Ca2Ir2SO5 [Cm] | r2SCAN (remark: doubtful: it includes the strain energy of another functional's geometry) | energy of mixing from CaIrO3 and CaIrS3 in the Cmcm structure 102.5 meV/atom